Relaxed structures from a DFT study of N on Si's site at the C core of the 30° Shockley partial in SiC (F-43m)

They can include metastable forms and reference structures, such as a clean host or a free molecule. Learned potentials proposed many of the starting structures, and made any amorphous part.

The defect in the dipole's cell (C288NSi287, charge -1), relaxed in r2SCAN:
576
Lattice="16.4965 -15.1155 0.7512 15.6266 15.1155 -0.6638 0 0 12.3218" pbc="T T T"
C 9.608 7.223 -0.277
Si 20.339 5.353 -0.165
C 20.324 7.234 -0.171
Si 11.404 7.847 -0.192
Si 22.094 7.878 -0.225
C 11.428 9.744 -0.168
C 16.845 2.197 -0.054
Si 13.257 2.822 -0.093
Si 18.61 2.831 -0.079
C 13.216 4.708 -0.146
C 18.57 4.716 -0.123
Si 14.998 5.336 -0.122
C 14.989 7.225 -0.133
Si 16.773 7.856 -0.128
C 16.787 9.744 -0.102
Si 13.226 10.368 -0.107
Si 18.572 10.378 -0.122
C 18.616 12.266 -0.068
Si 16.92 0.31 0.035
C 13.277 12.26 -0.035
Si 15.08 12.898 -0.015
Si 15.253 -2.205 0.145
C 15.156 -0.32 0.059
Si 11.532 0.34 0.091
C 13.491 -2.833 0.18
Si 20.631 -2.188 0.18
C 9.682 -0.198 0.198
C 22.521 -5.335 0.317
C 8.219 -2.904 0.332
C 24.323 -2.762 0.334
Si 9.906 -2.165 0.29
Si 8.237 -4.754 0.367
Si 24.317 -4.684 0.386
C 6.465 -5.37 0.454
Si 4.781 -2.214 0.545
Si 26.153 -2.176 0.654
C 4.909 -0.323 0.676
Si 3.148 0.313 0.749
C 31.692 -0.322 0.852
Si 29.937 0.316 0.901
C 3.257 2.209 0.91
C 26.306 -0.288 0.956
Si 5.069 2.821 0.958
C 5.101 4.715 1.047
N 8.641 0.456 1.085
Si 26.524 2.893 1.138
C 8.695 1.992 1.204
C 26.545 4.764 1.171
Si 6.907 5.305 1.173
Si 8.71 7.865 1.237
C 24.751 2.346 1.258
C 10.489 4.654 1.319
Si 22.993 5.394 1.288
C 22.982 7.262 1.296
Si 10.528 2.737 1.375
Si 21.268 2.848 1.401
C 15.898 4.709 1.426
C 21.234 4.731 1.366
Si 12.295 5.306 1.378
Si 17.675 5.343 1.417
C 12.296 7.207 1.362
C 17.664 7.231 1.408
Si 14.09 7.843 1.404
Si 19.443 7.867 1.381
C 14.111 9.737 1.432
C 19.455 9.757 1.403
Si 15.903 10.371 1.448
C 23.087 -0.311 1.491
C 14.163 2.19 1.47
C 19.511 2.205 1.465
Si 15.937 2.821 1.473
C 15.953 12.262 1.509
Si 17.751 12.901 1.496
C 12.464 -0.327 1.616
C 17.838 -0.318 1.584
Si 14.235 0.302 1.582
Si 19.593 0.32 1.551
Si 24.728 0.527 1.592
C 14.405 -12.904 1.695
Si 16.19 -12.273 1.674
C 16.232 -10.382 1.734
Si 18.019 -9.755 1.743
Si 16.216 -4.719 1.743
C 16.168 -2.834 1.693
Si 12.577 -2.208 1.714
Si 17.936 -2.203 1.686
C 7.686 -0.264 1.72
Si 12.69 -9.736 1.782
C 12.691 -7.857 1.8
C 18.032 -7.864 1.767
Si 14.463 -7.23 1.77
Si 19.82 -7.239 1.799
C 14.444 -5.348 1.759
C 19.811 -5.347 1.782
Si 10.877 -4.719 1.824
Si 21.598 -4.714 1.828
C 10.829 -2.843 1.797
C 21.557 -2.824 1.764
Si 23.334 -2.16 1.785
C 23.418 -7.894 1.913
Si 9.131 -7.232 1.894
C 9.114 -5.36 1.903
Si 7.468 -2.208 1.885
C 25.222 -5.335 1.962
Si 5.611 -4.723 2.017
Si 27.029 -4.731 2.111
C 5.662 -2.822 2.053
C 27.07 -2.837 2.188
Si 5.881 0.345 2.224
Si 28.89 -2.218 2.263
C 2.235 -0.319 2.271
Si 0.472 0.315 2.322
C 29.034 -0.324 2.417
Si 27.3 0.321 2.505
C 5.968 2.197 2.518
C 27.38 2.222 2.647
C 7.824 4.616 2.735
Si 25.659 5.387 2.731
Si 7.811 2.668 2.764
Si 23.889 2.948 2.825
C 23.875 4.8 2.815
Si 9.601 5.297 2.834
C 9.607 7.213 2.802
C 22.161 2.224 2.941
C 13.207 4.691 2.935
Si 20.34 5.352 2.914
C 14.986 7.219 2.947
C 20.324 7.233 2.91
Si 11.402 7.844 2.889
Si 22.095 7.873 2.855
C 11.423 9.744 2.911
Si 22.221 0.332 3.041
C 11.454 2.152 2.956
C 16.848 2.196 3.023
Si 13.238 2.796 2.989
Si 18.611 2.831 2.999
C 18.571 4.716 2.955
Si 14.993 5.328 2.957
Si 16.771 7.853 2.953
C 16.786 9.743 2.978
Si 13.221 10.368 2.974
Si 18.572 10.377 2.961
C 13.268 12.261 3.046
C 18.622 12.268 3.011
C 15.174 -0.322 3.124
C 20.483 -0.31 3.118
Si 16.929 0.31 3.107
Si 15.071 12.898 3.063
C 17.069 -12.904 3.201
Si 18.867 -12.278 3.211
C 13.5 -2.841 3.249
Si 15.258 -2.207 3.219
Si 11.502 0.252 3.152
Si 13.531 -12.267 3.254
C 13.568 -10.378 3.305
C 18.909 -10.385 3.281
Si 20.705 -9.765 3.333
Si 15.347 -9.749 3.283
C 15.354 -7.862 3.305
Si 17.134 -7.234 3.304
C 11.782 -5.363 3.346
C 17.119 -5.347 3.291
Si 13.544 -4.722 3.299
Si 18.899 -4.719 3.305
C 18.852 -2.832 3.251
Si 20.626 -2.195 3.264
C 10.029 -7.864 3.407
C 20.722 -7.866 3.352
Si 11.8 -7.235 3.352
Si 22.519 -7.246 3.425
C 22.523 -5.334 3.395
C 24.332 -2.753 3.41
Si 9.97 -2.242 3.389
C 9.857 -0.471 3.421
C 6.461 -5.372 3.541
Si 8.226 -4.739 3.466
Si 24.319 -4.682 3.464
C 8.203 -2.851 3.483
Si 4.795 -2.22 3.634
Si 26.181 -2.188 3.73
C 4.963 -0.327 3.748
Si 3.163 0.31 3.82
C 31.671 -0.322 3.925
C 26.419 -0.32 4.047
Si 29.917 0.316 3.986
Si 24.773 0.525 3.956
C 3.259 2.205 3.993
Si 5.066 2.822 4.062
C 5.103 4.714 4.13
Si 26.537 2.899 4.221
C 26.55 4.766 4.249
Si 6.913 5.293 4.248
C 24.78 2.339 4.342
Si 8.71 7.863 4.314
C 8.744 2.093 4.398
C 10.513 4.678 4.404
C 21.231 4.728 4.445
Si 22.99 5.39 4.375
C 12.302 7.215 4.442
C 22.981 7.253 4.377
C 14.175 2.189 4.547
C 19.508 2.205 4.545
Si 10.535 2.77 4.459
Si 21.264 2.846 4.484
C 15.899 4.708 4.505
Si 12.303 5.318 4.459
Si 17.673 5.338 4.496
C 17.657 7.222 4.488
Si 14.091 7.845 4.484
Si 19.433 7.852 4.462
C 14.11 9.737 4.51
C 19.432 9.73 4.487
Si 15.899 10.369 4.527
C 23.195 -0.275 4.596
Si 19.583 0.319 4.639
Si 15.943 2.821 4.55
C 15.944 12.26 4.584
Si 17.736 12.899 4.571
C 12.546 -0.338 4.68
C 17.832 -0.318 4.666
Si 14.276 0.301 4.651
C 14.398 -12.903 4.775
Si 16.185 -12.271 4.753
C 16.229 -10.38 4.813
Si 18.017 -9.752 4.823
C 18.031 -7.86 4.847
C 14.444 -5.348 4.841
Si 16.215 -4.718 4.824
C 16.168 -2.834 4.774
C 21.572 -2.81 4.843
Si 12.609 -2.222 4.792
Si 17.934 -2.203 4.767
Si 8.955 0.204 4.835
Si 12.693 -9.736 4.863
C 12.692 -7.859 4.883
Si 14.463 -7.23 4.851
Si 19.82 -7.236 4.88
C 19.813 -5.341 4.862
Si 10.901 -4.765 4.909
Si 21.604 -4.707 4.907
C 10.885 -2.919 4.886
Si 23.363 -2.142 4.872
C 23.42 -7.901 4.985
Si 9.138 -7.258 4.962
C 9.133 -5.402 4.962
C 25.22 -5.336 5.041
Si 5.58 -4.763 5.107
Si 7.353 -2.302 5.115
Si 27.026 -4.732 5.195
C 5.585 -2.899 5.159
C 27.063 -2.838 5.28
Si 28.882 -2.212 5.35
C 2.208 -0.32 5.326
Si 0.456 0.315 5.386
Si 5.735 0.289 5.405
C 29.007 -0.317 5.515
Si 27.252 0.335 5.603
C 5.954 2.179 5.606
C 7.349 -0.5 5.709
C 27.377 2.228 5.732
C 7.807 4.664 5.833
Si 25.657 5.379 5.812
Si 7.801 2.741 5.852
Si 23.894 2.903 5.895
C 23.879 4.773 5.891
Si 9.603 5.313 5.912
C 9.608 7.225 5.882
Si 22.093 7.86 5.936
C 11.496 2.176 6.036
C 22.157 2.224 6.017
C 13.22 4.706 6.015
C 18.57 4.714 6.037
Si 15 5.334 6.038
Si 20.339 5.347 5.995
C 14.987 7.222 6.028
C 20.322 7.224 5.99
Si 11.405 7.848 5.969
Si 16.768 7.85 6.033
C 11.426 9.745 5.991
Si 18.554 10.365 6.042
Si 22.254 0.342 6.104
C 16.851 2.197 6.105
Si 13.265 2.817 6.064
Si 18.613 2.83 6.081
C 16.775 9.736 6.059
Si 13.222 10.368 6.053
C 18.574 12.25 6.095
C 13.27 12.259 6.123
Si 15.069 12.897 6.142
C 15.186 -0.321 6.216
C 20.498 -0.305 6.184
Si 11.668 0.285 6.205
Si 16.935 0.31 6.194
C 17.062 -12.904 6.278
Si 13.527 -12.266 6.338
Si 18.859 -12.275 6.292
C 13.513 -2.843 6.342
C 18.853 -2.829 6.33
Si 15.267 -2.205 6.306
Si 20.629 -2.189 6.34
C 9.984 -0.376 6.322
C 13.566 -10.376 6.389
C 18.906 -10.382 6.358
Si 20.704 -9.766 6.415
Si 15.345 -9.748 6.365
C 15.353 -7.859 6.388
C 20.721 -7.867 6.432
Si 11.802 -7.245 6.441
Si 17.134 -7.232 6.385
C 11.79 -5.378 6.443
C 17.119 -5.344 6.373
Si 13.549 -4.725 6.386
Si 18.9 -4.717 6.386
Si 10.004 -2.265 6.409
C 10.028 -7.872 6.49
Si 22.518 -7.248 6.501
C 22.521 -5.336 6.473
Si 8.262 -4.824 6.53
Si 24.316 -4.684 6.545
C 8.284 -3.007 6.527
C 24.323 -2.762 6.493
C 6.467 -5.394 6.618
Si 4.718 -2.228 6.719
Si 26.153 -2.176 6.813
C 4.74 -0.335 6.844
Si 3.053 0.317 6.916
C 31.674 -0.322 7
C 26.307 -0.287 7.117
Si 29.926 0.317 7.055
C 3.233 2.212 7.077
Si 5.059 2.811 7.14
C 5.097 4.712 7.215
Si 26.524 2.893 7.301
C 26.545 4.763 7.335
Si 6.902 5.319 7.333
C 7.375 -0.514 7.443
C 24.751 2.346 7.419
Si 22.993 5.385 7.449
Si 8.709 7.871 7.395
C 8.782 2.143 7.456
Si 10.562 2.802 7.531
C 10.524 4.7 7.48
C 21.233 4.726 7.527
Si 12.311 5.331 7.537
C 12.305 7.224 7.523
C 22.985 7.249 7.457
Si 19.434 7.852 7.541
C 14.181 2.195 7.631
C 19.512 2.204 7.627
Si 15.948 2.825 7.632
Si 21.268 2.845 7.563
C 15.903 4.711 7.586
Si 17.676 5.34 7.577
C 17.659 7.223 7.569
Si 14.093 7.85 7.565
C 14.107 9.74 7.593
C 19.434 9.731 7.562
Si 15.894 10.369 7.609
C 23.087 -0.31 7.652
Si 9.009 0.26 7.734
Si 14.286 0.308 7.745
Si 19.594 0.32 7.716
C 15.931 12.258 7.67
Si 17.716 12.897 7.658
Si 16.182 -12.27 7.833
C 12.55 -0.328 7.782
C 17.839 -0.317 7.753
Si 24.729 0.527 7.755
C 14.398 -12.903 7.854
C 16.229 -10.38 7.893
Si 18.016 -9.751 7.903
Si 12.69 -9.738 7.949
C 18.03 -7.861 7.927
Si 14.463 -7.229 7.936
C 14.445 -5.346 7.93
C 19.81 -5.345 7.942
Si 16.217 -4.717 7.909
C 16.171 -2.832 7.862
C 21.556 -2.823 7.924
Si 12.617 -2.212 7.877
Si 17.938 -2.202 7.851
Si 23.334 -2.16 7.945
C 12.69 -7.859 7.974
Si 19.819 -7.237 7.96
Si 10.895 -4.744 7.986
Si 21.598 -4.714 7.987
C 10.876 -2.868 7.956
Si 7.378 -2.316 8.014
C 23.415 -7.884 8.069
Si 9.142 -7.264 8.053
C 9.141 -5.412 8.059
C 25.222 -5.331 8.122
Si 5.583 -4.759 8.175
C 5.596 -2.889 8.208
Si 27.029 -4.728 8.271
C 27.07 -2.835 8.349
Si 5.812 0.246 8.331
Si 28.89 -2.217 8.425
C 2.156 -0.323 8.428
Si 0.428 0.317 8.482
C 29.035 -0.323 8.58
Si 27.301 0.322 8.668
C 5.987 2.149 8.665
C 27.379 2.223 8.81
Si 7.811 2.756 8.907
C 7.808 4.676 8.904
Si 25.661 5.388 8.899
Si 23.889 2.949 8.988
C 23.876 4.8 8.98
Si 9.604 5.323 8.988
C 9.609 7.231 8.962
Si 11.405 7.854 9.049
Si 22.096 7.868 9.013
C 11.487 2.189 9.116
C 22.162 2.225 9.104
Si 13.263 2.821 9.146
C 13.22 4.709 9.095
C 18.571 4.715 9.117
Si 15.001 5.336 9.118
Si 20.341 5.35 9.075
C 14.989 7.224 9.108
C 20.324 7.229 9.07
Si 16.77 7.853 9.113
C 16.779 9.739 9.138
C 11.424 9.751 9.073
Si 13.222 10.371 9.136
Si 18.561 10.37 9.118
Si 22.222 0.332 9.204
C 16.85 2.198 9.187
Si 18.613 2.831 9.162
C 13.266 12.263 9.21
C 18.592 12.255 9.165
Si 15.068 12.898 9.23
C 9.868 -0.344 9.328
C 15.171 -0.317 9.31
C 20.484 -0.31 9.282
Si 11.605 0.303 9.279
Si 16.931 0.312 9.281
C 17.051 -12.901 9.361
Si 13.53 -12.267 9.417
Si 18.849 -12.271 9.371
C 18.901 -10.379 9.441
Si 15.347 -9.749 9.446
C 13.502 -2.83 9.433
C 18.853 -2.831 9.415
Si 15.262 -2.202 9.392
Si 20.628 -2.195 9.427
C 13.568 -10.378 9.471
Si 20.7 -9.764 9.494
C 15.355 -7.861 9.47
C 20.72 -7.864 9.512
Si 11.798 -7.225 9.527
Si 17.135 -7.233 9.466
C 11.779 -5.341 9.53
C 17.12 -5.346 9.455
Si 13.546 -4.713 9.473
Si 18.901 -4.718 9.468
Si 9.956 -2.223 9.472
C 10.031 -7.864 9.581
Si 22.516 -7.239 9.584
C 22.522 -5.329 9.556
Si 8.243 -4.767 9.594
Si 24.32 -4.679 9.625
C 8.235 -2.91 9.562
C 24.333 -2.75 9.571
C 6.465 -5.381 9.693
Si 4.751 -2.224 9.782
Si 26.183 -2.187 9.892
C 4.821 -0.335 9.863
Si 3.099 0.311 9.958
C 31.666 -0.322 10.102
Si 24.775 0.526 10.12
C 3.242 2.207 10.143
C 26.422 -0.319 10.21
Si 29.915 0.316 10.155
Si 5.064 2.8 10.197
C 5.099 4.707 10.284
Si 26.538 2.902 10.386
C 26.551 4.77 10.416
Si 6.9 5.32 10.406
C 8.757 2.172 10.508
C 24.781 2.341 10.505
Si 22.992 5.397 10.538
C 22.983 7.263 10.541
Si 8.708 7.87 10.476
Si 10.545 2.812 10.607
Si 21.264 2.849 10.647
C 10.52 4.704 10.558
C 21.232 4.732 10.608
Si 12.31 5.332 10.617
C 12.306 7.225 10.602
C 17.659 7.224 10.649
Si 14.095 7.851 10.645
Si 19.435 7.855 10.621
C 19.436 9.733 10.642
C 14.171 2.196 10.712
C 19.508 2.206 10.708
Si 15.943 2.823 10.714
C 15.9 4.71 10.667
Si 17.675 5.34 10.658
C 14.114 9.742 10.673
Si 15.904 10.372 10.689
C 15.95 12.262 10.75
Si 17.746 12.9 10.735
C 17.83 -0.318 10.835
C 23.197 -0.274 10.758
Si 8.873 0.296 10.759
Si 14.243 0.312 10.832
Si 19.583 0.32 10.804
C 14.396 -12.904 10.939
Si 16.182 -12.272 10.917
C 16.168 -2.833 10.942
Si 17.935 -2.202 10.933
C 7.316 -0.49 10.939
C 12.462 -0.311 10.875
C 16.229 -10.381 10.976
Si 18.016 -9.752 10.985
Si 12.694 -9.732 11.027
C 18.032 -7.86 11.009
Si 14.465 -7.228 11.016
Si 19.821 -7.235 11.041
C 14.445 -5.345 11.008
C 19.815 -5.341 11.024
Si 16.217 -4.718 10.989
C 21.574 -2.81 11.006
Si 12.586 -2.193 10.964
Si 23.364 -2.142 11.034
C 12.692 -7.853 11.05
C 23.415 -7.885 11.15
Si 9.135 -7.236 11.131
C 9.122 -5.368 11.133
Si 10.873 -4.7 11.076
Si 21.605 -4.706 11.069
C 10.824 -2.793 11.05
Si 7.347 -2.259 11.106
C 25.221 -5.332 11.204
Si 5.582 -4.752 11.254
C 5.59 -2.892 11.288
Si 27.027 -4.73 11.358
C 27.065 -2.836 11.444
Si 5.794 0.271 11.427
Si 28.884 -2.212 11.515
C 2.228 -0.32 11.509
Si 0.47 0.314 11.563
C 29.01 -0.317 11.684
C 5.958 2.172 11.74
Si 27.254 0.335 11.768
C 27.379 2.228 11.895
Si 7.769 2.762 11.949
C 7.803 4.672 11.984
Si 25.656 5.391 11.976
Si 23.895 2.908 12.057
C 23.879 4.78 12.054
Si 9.598 5.312 12.07
C 11.478 2.202 12.192
C 22.158 2.226 12.178
C 20.5 -0.304 12.345
Si 22.255 0.344 12.266
C 17.066 -12.904 12.441
Si 18.864 -12.277 12.448
Si 13.53 -12.267 12.501
C 13.568 -10.378 12.55
C 18.907 -10.384 12.521
Si 15.347 -9.749 12.527
C 15.356 -7.862 12.548
Si 17.136 -7.234 12.546
C 17.122 -5.346 12.534
Si 13.541 -4.715 12.546
Si 18.902 -4.718 12.547
C 18.856 -2.83 12.492
Si 20.704 -9.768 12.57
C 20.722 -7.868 12.592
Si 11.795 -7.223 12.598
C 11.772 -5.343 12.596
C 10.023 -7.851 12.657
Si 22.517 -7.245 12.667
